{"formula": "hexagonal AlCr₃N₂", "sg": "P6₃/mmc, #194", "xc": "HSE06", "magnetization M [Bohr magnetons per atom]": 1.4}
{"formula": "triclinic C₄H₅NO₄S", "sg": "P1̄, #2", "case": "(100) biaxial strain, ε = +2%", "xc": "HSE06+D3(BJ)", "calculated VBM–CBM gap [eV]": 4.8}
{"formula": "orthorhombic WYO₄", "sg": "Cmmm, #65", "case": "(010) biaxial strain, ε = +3%", "xc": "SevenNet-l3i5 (machine-learned potential)", "strain-induced change in total energy [meV per atom]": 32.86, "half-trace of the in-plane stress tensor (compression negative) [GPa]": 12.19}
{"formula": "rhombohedral AlRu₆", "sg": "R3̄, #148", "xc": "PBEsol+DMFT", "largest paramagnetic-state d-shell local moment at long times [μ_B]": 0.197, "max. d-shell μ_inst [μ_B]": 1.594, "m*/m_band": 1.286}
{"formula": "tetragonal manganese(II) hydride (MnH₂)", "sg": "I4/mmm, #139", "xc": "r2SCAN", "remark": "not the ground state", "mean atomic volume [Å3/atom]": 7}
{"formula": "tetragonal MnKSb", "sg": "P4/nmm, #129", "xc": "SCAN", "remark": "doubtful", "hole effective mass (harmonic mean over directions) [m₀]": 0.412}
{"formula": "orthorhombic W₃TaSe₈", "sg": "Imm2, #44", "case": "+1.5% uniaxial deformation along [100]", "xc": "rev-vdW-DF2", "DOS within ~0.4 eV of EF [states/eV per atom]": 0.304, "strain-induced change in total energy [meV per atom]": 2.274, "uniaxial normal stress (compression negative) [GPa]": 2.411}
{"formula": "tetragonal Al₅Ni₂RuCo₂", "sg": "P4mm, #99", "xc": "N12", "magnetization M [Bohr magnetons per atom]": 0.0}